| Crystal | Case | Method | Remark | C_Q(¹⁷O) [MHz] |
|---|---|---|---|---|
| amorphous InGaZnO4 | O atom (bonded to 2 Ga and 2 Zn; 2.77 Å from the defect) at interstitial H (charge +1; as a hydroxyl; nearest metals Ga at 2.5 Å, Zn at 2.6 Å, Zn at 2.7 Å, In at 2.7 Å and Zn at 3.1 Å) | LAK on r²SCAN geometries | such values missed their lab check; a learned potential made the glass | -2.04 |